Computed values

orthorhombic O₃PbSr (Pnma) / r2SCAN for the defects, against the other code's G0W0 band edges / p-type doping limit above the G0W0 VBM 1.22 eV / n-type doping limit below the G0W0 CBM -1.19 eV
CaO₆Sr₅ (C2/m) / r2SCAN for the defects, against the other code's G0W0 band edges / p-type doping limit above the G0W0 VBM 0.78 eV / n-type doping limit below the G0W0 CBM 0.08 eV
O₇Ta₂Th (C2/m) / r2SCAN for the defects, against the other code's G0W0 band edges / p-type doping limit above the G0W0 VBM 1.99 eV / n-type doping limit below the G0W0 CBM -0.48 eV